Computed values

PBEsol run on BiFeSrPbO₆ in F4̄3m, external pressure of 6 GPa (remark: not the ground state) finished: magnetic moment = 0.3 μB/atom
SCAN run on AlCoAg₂ in P3m1, external pressure of 2.5 GPa finished: magnetic moment = 0.3 μB/atom
PBE run on Co₃Mn₃AsSbP in P6̄ finished: magnetic moment = 1.1 μB/atom
optB88-vdW run on AlMn₃Co₄ in Im3̄m finished: magnetic moment = 1.5 μB/atom